Calculated properties

We ran transition-state theory on optB88-vdW//r²SCAN+rVV10 on the reaction [C2H3O2]* + HfI4 → I* + [C2H3O2]HfI3* at a full inhibitor layer of acetic acid (bound by AcOH → C2H3O2* + ½ H2; 6.7 per nm²), less one molecule per cell, on clean Cu(111) surface (1.48 nm² cell, gas at 10 Pa) (remark: not checked against measurements; from a constrained structure, not a true saddle; the top may be a constrained point on the way into the layer; with estimated vibrations) and found that its log10 of the first-order rate constant for reaction of the adsorbed species, in s⁻¹, at 250 °C is 5.4. We ran HSE06 on an Au_{i} center in hafnium(IV) oxide (Pca2_1) (with the pure elements as reservoirs) (remark: a lower state may be missing; not checked against measurements) and found that its E_form (E_F at midgap) is 7.66 eV, its equilibrium charge state for a mid-gap Fermi level is 1 e, its defect formation energy of the +4 charge state for E_F at the valence band edge is 1.11 eV, its defect formation energy of the +3 charge state for E_F at the valence band edge is 1.27 eV, its defect formation energy of the +1 charge state for E_F at the valence band edge is 4.62 eV and its defect formation energy of the -1 charge state for E_F at the valence band edge is 11.62 eV. When an O atom (bonded to 2 Ga and 1 Zn; 2.87 Å from the defect) at an O vacancy holding one H (charge -1; as H on metal; the missing O was bonded to 2 In, 1 Ga and 1 Zn; nearest metals In at 1.9 Å, Ga at 1.9 Å, Zn at 2.0 Å, In at 2.7 Å and Ga at 3.6 Å) in a-InGaZnO4 (cooling rate 270 K/ps) is calculated with r2SCAN (remark: not checked against measurements; a learned potential made the glass; it may ionize in a larger cell; metals trap two of the electrons, and in HSE06 such forms are almost never as stable as charge +1; without the cell's charged background, about 0.2 eV higher per unit of positive charge; with the core hole its sign may differ), the initial-state O 1s core-level shift (CLS) from the mean O binding energy in the defect-free film is 0.13 eV and the defect-induced initial-state shift in the O 1s binding energy of the same atom is -0.13 eV. We ran PBEsol on the Ruddlesden–Popper (RP) compound Sr5Ti4O13 ((001) film at 0% biaxial strain, space group Ccc2, the ideal Ruddlesden-Popper cell's axes a ≤ b) (remark: the same calculation in PBEsol on the r2SCAN+rVV10 structure missed its lab check) and found that its optical relative permittivity parallel to a is 5.86, its ion-clamped dielectric constant along b is 5.86 and its high-frequency relative permittivity parallel to the c axis is 5.67. When a Zn_{i} center in diamond cubic elemental silicon (Fd-3m) (charge +1, spin 1/2, about Td symmetry, nucleus: Si with 4 Si at 2.35 to 2.36 Å, 4.54 Å from the atom with the most spin, mean of 12 alike) is calculated with HSE06 (remark: probably depends on the cell's size), the net spin within the atom's Voronoi cell is 0.010 electrons and the PAW-sphere p spin population of the atom is 0.002 electrons. When an O atom (bonded to 1 Ga and 2 Zn; 3.87 Å from the defect) at interstitial H (charge -1; as H on metal; nearest metals Ga at 1.8 Å, In at 1.8 Å, Zn at 2.5 Å, In at 2.8 Å and Ga at 2.8 Å) in a-InGaZnO (In:Ga:Zn = 4:2:3) is calculated with r2SCAN (remark: not checked against measurements; a learned potential made the glass; usually not the lowest form at this charge; without the cell's charged background, about 0.2 eV higher per unit of positive charge; with the core hole its sign may differ), the initial-state O 1s core-level shift (CLS) from the mean O binding energy in the defect-free film is -0.15 eV and the defect-induced initial-state shift in the O 1s binding energy of the same atom is 0.23 eV. When the reaction MoO2Cl2 → MoO2Cl* + Cl* (dissociative adsorption) on clean (110) surface of InAs (1.57 nm² cell) is calculated with r²SCAN+rVV10 (remark: this method missed its lab check on barriers), the surface reaction barrier from the adsorbed reactant, E_act is 0.17 eV, the TS energy vs. separated reactants is -1.23 eV and the reverse activation barrier E_a(rev) is 0.52 eV. When the gas-phase DEA reaction C2H5Br + e⁻ → C2H5⁻ + Br (parent molecule: bromoethane) is calculated with B2GP-PLYP-D3(BJ)//ωB97X-D3(BJ) (remark: not checked against measurements), the thermodynamic energy threshold E_thr at 0 K is 3.22 eV. We ran binary-encounter-Bethe (BEB) theory on Hartree-Fock orbitals with an ωB97M-V threshold on gaseous AsCl2Br (name: bromodichloroarsine) (remark: not checked against measurements) and found that its total electron ionization cross section at 12 eV is 0.273 Å², its total electron ionization cross section at 15 eV is 1.87 Å², its total electron ionization cross section at 20 eV is 5.29 Å², its total electron ionization cross section at 30 eV is 9.56 Å², its total electron ionization cross section at 50 eV is 12.8 Å² and its total electron ionization cross section at 70 eV is 13.2 Å². We ran r2SCAN on copper impurity at the CSL Σ5 (210)[001] symmetric tilt boundary in fcc rhodium (substituting on the most compressed Rh site, one solute atom per 0.81 nm²) (remark: this method missed its lab check) and found that its energy of the segregated solute minus that of the solute on a substitutional site in bulk Rh is -0.08 eV. We ran r²SCAN+rVV10//rev-vdW-DF2 on the surface reaction CCHCHCHCO(ads) + O(ads) → CCHCCHCO(ads) + OH(ads) on Co(0001) (remark: the same calculation in rev-vdW-DF2 missed its lab check; its magnetic state may differ from rev-vdW-DF2's) and found that its activation energy relative to the separately adsorbed reactants is 1.39 eV. When a surface O atom (bonded to Si, and to Mo of the adsorbate; 0.3 Å below the adsorbate-free surface's top heavy atom) beside the adsorbed product of the step O-H* + MoOCl4 → O-MoCl4(OH)* on α-cristobalite SiO2(101) with 4.9 Q³ silanols/nm² (coverage 0.61 per nm²) is calculated with PBEsol ΔSCF on r²SCAN+rVV10 geometries (remark: its lab check passed, but had no case like this; the product may have lower forms), the O 1s XPS binding energy referred to the vacuum level of the surface before adsorption and calibrated to a single measured peak is 537.28 eV and the ΔBE(O 1s) vs. the substrate peak is -0.66 eV. We ran HISS on substitutional Cl on the O site in amorphous In-Ga-O (In:Ga = 2:1) (at an O site originally bonded to Ga at 1.85 Å, In at 2.07 Å, In at 2.11 Å, Fermi level at the conduction band minimum, against ½Cl2 and ½O2) (remark: a learned potential made the glass; not checked against measurements; one site in one model; may include the glass's own relaxation) and found that its energy of formation for charge state +1 is 2.29 eV and its energy of formation for charge state -1 is 4.78 eV. When the gas-phase reaction BCl2(NH2) → BCl2 + NH2 is calculated with PBE0-D3(BJ), the B-N bond distance to the departing ligand in the reactant complex is 1.384 Å, the summed Wiberg-Mayer bond order to the departing ligand is 1.33, the relaxed force constant of the cleaved bond, before cleavage is 688 N/m, the net Bader charge on the leaving group in the reactant is -0.70 e and the bond snapping energy (electronic, unrelaxed fragments) is 588 kJ mol⁻¹. When the C + Pt system (two neutral atoms in free space) (lowest electronic state found, spin-unrestricted) is calculated with scalar-relativistic r²SCAN, the number of spin-up minus spin-down electrons with the atoms 0.5 Å apart is 2, the number of spin-up minus spin-down electrons with the atoms 0.6 Å apart is 2, the number of spin-up minus spin-down electrons with the atoms 0.7 Å apart is 0.00, the number of spin-up minus spin-down electrons with the atoms 0.8 Å apart is 0.00, the number of spin-up minus spin-down electrons with the atoms 0.9 Å apart is 0.00 and the number of spin-up minus spin-down electrons with the atoms 1 Å apart is 0.00. When the gas-phase reaction BH2(NEtMe) → BH + HNEtMe is calculated with transition-state theory on ωB97M(2)//PBE0-D3(BJ) (remark: not checked against measurements; the saddle lies below the separated products; the program warned about an electronic state), the lg(k∞/s⁻¹) at T = 200 °C is -38.8, the lg(k∞/s⁻¹) at T = 300 °C is -28.9 and the lg(k∞/s⁻¹) at T = 400 °C is -22.0. We ran HSE06 + one-dimensional multiphonon theory on an Ag_{Ga} center in β-gallium sesquioxide (on the Ga site with 6 O neighbours at a mean 2.00 Å, net spin 1 μB at charge +1 and 2 μB at charge 0) (remark: the host also self-traps holes; from an extrapolated curve; such values missed their lab check badly, and real capture can be far faster) and found that its σ_p (direct multiphonon, 300 K, q = 0) is 6.1e-15 cm², its σ_p (direct multiphonon, 150 K, q = 0) is 8.6e-15 cm², its σ_p (direct multiphonon, 450 K, q = 0) is 4.8e-15 cm², its hole capture coefficient C_p at 300 K by direct multiphonon capture, initial charge state 0 is 3.7e-08 cm³/s and its local Arrhenius activation energy of the cross-section for capturing a hole at charge 0, near 300 K is -0.01 eV. When N/Ru(0001) with 15.9 N atoms nm⁻² adsorbed on the originally clean surface (0.76 nm² cell) is calculated with r²SCAN+rVV10 (remark: a rebuilt layer, which a real surface needn't reach), the back-bond scission count per cell is 15. When the gas-phase ion-pair dissociation e⁻ + CoF(NH2) → Co(NH2)⁺ + F⁻ + e⁻ is calculated with r²SCAN-D4//ωB97X-D3(BJ) (remark: not checked against measurements; an electronic state is unsure), the thermodynamic energy threshold E_thr at 0 K is 9.48 eV. When the gas-phase reaction Ir(MeCp)(chd) → IrH(chd) + cyclo[C(CH2)CHCHCHCH] (chd: 1,3-cyclohexadiene) is calculated with CCSD(T)//PBE0-D3(BJ) (remark: not checked against measurements), the ΔH_298K of reaction is 368.5 kJ mol⁻¹. When an In atom (with a share of the trapped electrons; neighbours O at 2.10, 2.17, 2.20 and 2.47 Å; nearest metal In at 2.86 Å; 2.66 Å from the defect) at interstitial H (charge -1; as a hydroxyl; nearest metals Ga at 2.4 Å, Ga at 2.5 Å, In at 2.7 Å, Ga at 2.8 Å and In at 3.0 Å) in amorphous In-Ga oxide (In:Ga = 3:1) is calculated with LAK on r²SCAN geometries (remark: such values missed their lab check, which had only other elements; a learned potential made the glass; it may ionize in a larger cell; metals trap two of the electrons, and in HSE06 such forms are almost never as stable as charge +1; includes a lasting rearrangement of the glass), the ¹¹⁵In C_Q is -249 MHz and the η (EFG) is 0.37. We ran PBE0-D3(BJ)/SMD//B3LYP-D4 with 12 explicit outer waters on the aqueous equilibrium C4H5O5⁻ ⇌ C4H4O5²⁻ + H⁺ (ligand, in any protonation state: L-malate) (remark: the method's mean absolute error on like measurements is 1.6 log units) and found that its negative base-10 logarithm of the acid dissociation constant at 25 °C is 3.0. When a 2-atom Ag cluster on hydroxylated α-Al2O3(0001), with 15.3 bridging OH per nm² (lowest form found, unreacted with the surface) is calculated with r²SCAN+rVV10 (remark: this method missed its lab check), the energy per atom to break the cluster up completely into isolated adatoms on the surface is 0.79 eV, the E_(N−1) + E_1 − E_N (adsorbed clusters and isolated adatom) is 1.59 eV, the E_f/atom, referenced to the bulk metal is 1.74 eV and the per-atom atomisation energy of the adsorbed cluster into gas-phase atoms, leaving the clean slab is 1.44 eV. When acetylacetone (enol) adsorbed on bare β-Si3N4(0001) (coverage 0.67 per nm², intact) is calculated with RPBE-D3//r²SCAN+rVV10 (remark: not checked against measurements; the surface is metastable, as it has a lower form; at best metastable, as a reacted form is lower in r2SCAN+rVV10), the ΔE_ads (negative means binding) is -3.12 eV. When dissociative electron ionisation of isolated GaCl3(C2H4) (products: GaCl3, C2H4⁺, 2 e⁻) is calculated with CCSD(T)//ωB97X-D3(BJ) (remark: not checked against measurements), the thermodynamic energy threshold E_thr at 0 K is 10.90 eV. We ran PBE0-D3(BJ)//ωB97X-D3(BJ) on the gas-phase dissociative electron attachment e⁻ + GaH2(NEtMe) → GaH2 + NEtMe⁻ (remark: not checked against measurements) and found that its thermodynamic energy threshold E_thr at 0 K is 2.76 eV. We ran LAK on r²SCAN geometries on an O atom (neighbours Zn at 1.96 Å (which has 3 O), Zn at 2.00 Å (3 O), Zn at 2.08 Å (4 O), In at 2.46 Å (6 O), In at 2.63 Å (6 O); 2.84 Å from the defect) with the most spin in its sphere at an O vacancy (charge +1; the missing O was bonded to 4 Zn; nearest metals Zn at 1.8 Å, Zn at 1.9 Å, Zn at 2.0 Å, Zn at 2.5 Å and Zn at 3.2 Å) in amorphous In-Zn-O with In:Zn = 1:5 (remark: not checked against measurements; a learned potential made the glass; this form is never the stable one in HSE06) and found that its ¹⁷O a_iso is -61.5 MHz, its ¹⁷O hyperfine coupling A_xx (smallest-magnitude principal value) is -44.8 MHz, its ¹⁷O hyperfine tensor eigenvalue of second-largest magnitude is -45.2 MHz and its ¹⁷O hyperfine principal value (largest in magnitude) is -94.4 MHz. We ran scalar-relativistic LDA on an isolated pair of neutral Mg and Cu atoms (lowest electronic state found, head-on collision, by centre-of-mass energy) (remark: not checked against measurements) and found that its minimum approach distance at an energy of 1 eV is 1.729 Å, its minimum approach distance at an energy of 3 eV is 1.591 Å, its minimum approach distance at an energy of 10 eV is 1.355 Å, its minimum approach distance at an energy of 30 eV is 1.114 Å, its minimum approach distance at an energy of 100 eV is 0.870 Å and its minimum approach distance at an energy of 300 eV is 0.653 Å. We ran r2SCAN on a Ga atom (bonded to 4 O; 3.75 Å from the defect) at an O vacancy (charge 0; the missing O was bonded to 1 In, 1 Ga and 1 Zn; nearest metals In at 1.9 Å, Zn at 2.0 Å, Ga at 2.0 Å, Zn at 3.2 Å and Zn at 3.3 Å) in a-InGaZnO (In:Ga:Zn = 1:1:4) (remark: such values missed their lab check; a learned potential made the glass; it may ionize in a larger cell) and found that its nuclear quadrupole coupling constant C_Q of ⁷¹Ga is -14.6 MHz and its η (EFG) is 0.81. When the reaction Nb-O + H2O → Nb-OH + H-O of one molecule with one Nb-O bond in amorphous Nb2O5 (at one 2.05 Å bond picked as typical, with the attacked Nb bonded to 7 O, and the leaving O to 2 Nb at an angle of 110° to the bond) is calculated with PBE0-D3(BJ) on r²SCAN+rVV10 geometries (remark: barely checked against measurements; a learned potential made the glass; other bonds change too; probably about 0.2 eV too low, to judge by coupled cluster on molecules; the search is unsure in glasses with a metal; includes the molecule's move from another atom, where it may react more easily; the attacked bond doesn't fully break), the activation barrier ΔE‡ referenced to the molecule's most stable precursor state at the bond is 1.55 eV. When ZrO2 in the polar orthorhombic Pca2_1 structure with Ga replacing 3.12% and Sc replacing 3.12% of the cations, charge-balanced by vacancies on 1.56% of the O sites (stress-free, one quasi-random Zr30GaScO63 cell, uniform polarization reversal through the tetragonal structure) is calculated with r2SCAN (remark: the same calculation in r2SCAN+rVV10 missed its lab check; real films switch at far lower fields), the intrinsic coercive field for forward switching, from the steepest slope of the energy path is 6.8 MV/cm and the E_c,int from the path's maximum slope, backward direction is 3.9 MV/cm. When a C atom (bonded to 3 H and C) of intact adsorbed EtSH on clean Al(111) surface (coverage 0.91 per nm²) is calculated with r²SCAN ΔSCF on r²SCAN+rVV10 geometries (remark: its lab check passed, but had no case like this; the hole is probably overscreened in this small cell), the carbon 1s electron binding energy below the Fermi level after calibration against a single experimental peak is 285.77 eV.